Crystal; Space group; Case; Functional; Remark; Formation energy above that of the most favorable C site, at the Ni-rich extreme where the formation energy of a native defect falls to zero [eV]; Formation energy above that of the most favorable C site, at the Si-rich extreme where the formation energy of a native defect falls to zero [eV]; Relative formation energy of C (most stable site = 0) at chemical potentials midway between the two limits [eV]
Ni3Si; Pm-3m, #221; complex of the carbon interstitial and a nickel-site vacancy; PBEsol; not checked against measurements; 1.41; 0.81; 1.11